Calculated properties

Task: estimate the SevenNet-l3i5+D3(BJ) (machine-learned potential) result for monoclinic C<sub>4</sub>H<sub>3</sub>OsO<sub>4</sub>P (Cc) (remark: doubtful: it relaxed to a cell whose proportions differ from the given one's by over 8%).
Answer: lowest zone-centre optic mode frequency (negative when imaginary) 35.69 cm^-1

Task: estimate the GGA-PBEsol result for monoclinic Mg<sub>2</sub>Ru<sub>3</sub>O<sub>8</sub> (C2/m).
Answer: lowest zone-centre optic mode frequency (negative when imaginary) -229.5 cm^-1

Q: What does GGA-PBEsol give for cubic Tl<sub>2</sub>SnF<sub>6</sub> (Fm-3m)?
A: The lowest zone-centre optic mode frequency (negative when imaginary) is -49.78 cm^-1.

Q: What does MACE-MPA-0 (machine-learned potential) give for tetragonal Nb<sub>5</sub>Zn (P4/mmm)?
A: The lowest zone-centre optic mode frequency (negative when imaginary) is 43.15 cm^-1.

Task: estimate the GGA-PBEsol result for cubic Rb<sub>6</sub>Bi<sub>2</sub>SC<sub>4</sub>O<sub>16</sub> (Fd-3).
Answer: lowest zone-centre optic mode frequency (negative when imaginary) -172.7 cm^-1

Q: What does r2SCAN+D3(BJ) give for monoclinic C<sub>18</sub>H<sub>10</sub>Br<sub>2</sub>N<sub>2</sub>O<sub>4</sub> (P2<sub>1</sub>/c) (at 1 GPa) (remark: doubtful: the cell's symmetry or starting geometry may have kept it from a lower structure)?
A: The lowest zone-centre optic mode frequency (negative when imaginary) is 31.71 cm^-1.

Task: estimate the MACE-MPA-0 (machine-learned potential) result for orthorhombic Ni<sub>3</sub>AgCu<sub>2</sub>Al<sub>2</sub> (Pmmm).
Answer: lowest zone-centre optic mode frequency (negative when imaginary) 105.0 cm^-1

Task: estimate the MACE-MPA-0 (machine-learned potential) result for monoclinic Fe<sub>5</sub>Ni<sub>6</sub>Ge (C2/m).
Answer: lowest zone-centre optic mode frequency (negative when imaginary) 98.07 cm^-1

Q: What does GGA-PBEsol give for GaAl3P4 (Pmm2) (+0.75% biaxial strain in the (100) plane)?
A: The lowest zone-centre optic mode frequency (negative when imaginary) is 99.41 cm^-1, the orientationally averaged electronic relative permittivity ε<sub>r</sub>,∞ is 8.918 and the n<sub>avg</sub> (long-wavelength limit, mean over directions) is 2.986.

Q: What does MACE-MPA-0 (machine-learned potential) give for Sb2GaPAs2 (Imm2) (on the lattice of In2GaPAs2)?
A: The lowest zone-centre optic mode frequency (negative when imaginary) is 15.97 cm^-1.

Task: estimate the PET-OMat-S (machine-learned potential) result for trigonal AuPd<sub>2</sub>CuSn<sub>2</sub> (P3m1).
Answer: lowest zone-centre optic mode frequency (negative when imaginary) 35.57 cm^-1

Q: What does HSE give for tetragonal Ru<sub>2</sub>CuNiAl<sub>4</sub> (P4mm)?
A: The lowest zone-centre optic mode frequency (negative when imaginary) is 98.37 cm^-1.

Task: estimate the PET-OMat-S (machine-learned potential) result for tetragonal Rh<sub>3</sub>Ni<sub>3</sub>Ru<sub>2</sub>Al<sub>8</sub> (P4mm).
Answer: lowest zone-centre optic mode frequency (negative when imaginary) 99.79 cm^-1

Task: estimate the PET-OMat-S (machine-learned potential) result for rhombohedral Al<sub>8</sub>NAs<sub>4</sub>Sb<sub>3</sub> (R3m).
Answer: lowest zone-centre optic mode frequency (negative when imaginary) -116.4 cm^-1

Task: estimate the HSE06+D3 result for monoclinic C<sub>8</sub>H<sub>4</sub>N<sub>2</sub>Se<sub>2</sub> (P2<sub>1</sub>/c) (at 1 GPa).
Answer: lowest zone-centre optic mode frequency (negative when imaginary) 34.69 cm^-1

Task: estimate the SevenNet-0 (machine-learned potential) result for PbOsF6 (R-3m).
Answer: lowest zone-centre optic mode frequency (negative when imaginary) -69.30 cm^-1

Q: What does r²SCAN give for orthorhombic InGaPAs (Pmn2<sub>1</sub>)?
A: The lowest zone-centre optic mode frequency (negative when imaginary) is 65.27 cm^-1.

Task: estimate the optB88-vdW result for cubic TaRuFeTl (F-43m).
Answer: lowest zone-centre optic mode frequency (negative when imaginary) 122.2 cm^-1

Q: What does PET-OMat-S (machine-learned potential) give for cubic TiPtNiGa (F-43m)?
A: The lowest zone-centre optic mode frequency (negative when imaginary) is 41.18 cm^-1.

Task: estimate the PET-OMat-S (machine-learned potential) result for tetragonal V<sub>8</sub>Ir (I4/mmm).
Answer: lowest zone-centre optic mode frequency (negative when imaginary) 126.0 cm^-1

Task: estimate the MACE-MPA-0 (machine-learned potential) result for monoclinic Ni<sub>2</sub>Cu<sub>3</sub>Au<sub>3</sub> (P2/m).
Answer: lowest zone-centre optic mode frequency (negative when imaginary) 18.90 cm^-1

Task: estimate the GGA-PBEsol result for tetragonal NiAg<sub>6</sub> (I4/mmm).
Answer: lowest zone-centre optic mode frequency (negative when imaginary) 55.18 cm^-1

Q: What does SevenNet-l3i5 (machine-learned potential) give for Ti7Nb6 (R-3m)?
A: The lowest zone-centre optic mode frequency (negative when imaginary) is 46.94 cm^-1.

Task: estimate the GGA-PBEsol result for tetragonal Hf<sub>3</sub>Ta<sub>2</sub>C<sub>3</sub>N<sub>2</sub> (I4/mmm).
Answer: lowest zone-centre optic mode frequency (negative when imaginary) 91.75 cm^-1